| Compound | Case | Functional | Remark | Thermodynamically stable charge state for all Fermi levels in the Si₀.₇₅Ge₀.₂₅ gap [e] |
|---|---|---|---|---|
| O vacancy with added 2 F near the interface of SiO2 on Si0.75Ge0.25(001) strained to Si | at a depth of 0.4 Å in amorphous SiO₂ from interface 1 | hybrid DFT (HSE06) | one site in one model; shallow levels aren't counted | 0.00 |